Simulation summary

BaLa6O4(PO4)4 (P-1, triclinic); HSE06; static dielectric constant κ: 15
ScGaO3 (Pnma, orthorhombic); r2SCAN; static dielectric constant κ: 25
Gd2TiO5 (P21/c, monoclinic); HSE06; static dielectric constant κ: 13
Sr2BiScO6 (P21/c, monoclinic); r2SCAN; static dielectric constant κ: 21
NdHfGeTaO8 (C2, monoclinic); r2SCAN; static dielectric constant κ: 18